Simulation summary

According to HSE06 hybrid DFT, a sheet of AlPN2 (ε_biax = +0.8% in plane) has a conduction band minimum below the vacuum level of 4.03 eV.

According to DFT (PBE), a sheet of PbO (+1.2% uniaxial strain in its plane, at right angles to a shortest lattice vector) has a conduction band minimum below the vacuum level of 1.96 eV.

According to PBE0@PBE, a sheet of molybdenum sulfide MoS2 (uniaxial Δa/a0 = -0.5%, with a the shortest lattice vector) has a conduction band minimum below the vacuum level of 3.59 eV.

According to HSEsol, a sheet of GeSb2Se4 (uniaxial strain of +1% in the sheet plane, transverse to the shortest primitive vector) (remark: doubtful) has a conduction band minimum below the vacuum level of 4.88 eV.

According to revPBE, a sheet of BiSb3Te6 has a conduction band minimum below the vacuum level of 3.88 eV.

According to HSE06 hybrid DFT, a sheet of PbGeO2 has a conduction band minimum below the vacuum level of 1.91 eV.

At the r2SCAN meta-GGA level, a sheet of cadmium chloride CdCl2 shows a conduction band minimum below the vacuum level of 3.70 eV.

According to r2SCAN meta-GGA, a sheet of Sc2Se2Te (remark: doubtful) has a conduction band minimum below the vacuum level of 4.89 eV.

According to DFT (PBEsol), a sheet of HfSnS4 (on the lattice of HfSnSe4) has a conduction band minimum below the vacuum level of 6.33 eV.

At the DFT-LDA level, a sheet of Hf2TiS3Se3 shows a conduction band minimum below the vacuum level of 5.54 eV.

At the DFT (PBEsol) level, a sheet of ordered In0.5Ga0.5Se (ε_biax = +2.4% in plane) (remark: doubtful) shows a conduction band minimum below the vacuum level of 4.72 eV.

According to DFT-LDA, a sheet of titanium oxide TiO2 has a conduction band minimum below the vacuum level of 5.84 eV.

According to HSEsol, a sheet of GeSSe (remark: doubtful: the step to a band edge, which was taken from another method's bands, may not hold here) has a conduction band minimum below the vacuum level of 5.72 eV.

According to LAK, a sheet of ordered Mo0.25W0.75Se2 (ε_biax = +2% in plane) has a conduction band minimum below the vacuum level of 3.99 eV.

According to r2SCAN meta-GGA, a sheet of ordered Hf0.8Ti0.2Se2 has a conduction band minimum below the vacuum level of 5.34 eV.

According to r2SCAN meta-GGA, a sheet of hafnium titanium selenide Hf2TiSe6 (uniaxial Δa/a0 = +2%, with a the shortest lattice vector) has a conduction band minimum below the vacuum level of 5.33 eV.

According to r2SCAN meta-GGA, a sheet of GeBi2Te4 has a conduction band minimum below the vacuum level of 4.14 eV.

According to HSE06@PBE, a sheet of ordered W0.5Mo0.5Te2 (in-plane uniaxial ε = +1.5%, ⊥ shortest lattice translation, other dimensions kept constant) has a conduction band minimum below the vacuum level of 3.29 eV.

At the r2SCAN meta-GGA level, a sheet of As2Te3 shows a conduction band minimum below the vacuum level of 4.21 eV.

At the HSE06@PBE level, a sheet of LaYGeI2 (ε_biax = +1.5% in plane) (remark: doubtful) shows a conduction band minimum below the vacuum level of 4.18 eV.

According to HSE06@PBE, a sheet of GeBiSbSe4 (remark: doubtful) has a conduction band minimum below the vacuum level of 4.72 eV.

At the WC level, a sheet of ordered W0.5Mo0.5Se2 (ε_biax = +3% in plane) shows a conduction band minimum below the vacuum level of 4.12 eV.

At the r2SCAN meta-GGA level, a sheet of ordered SnS1.8Se0.2 (ε_biax = +1% in plane) (remark: doubtful) shows a conduction band minimum below the vacuum level of 5.23 eV.

At the DFT (PBEsol) level, a sheet of SnBiSbSe4 shows a conduction band minimum below the vacuum level of 4.87 eV.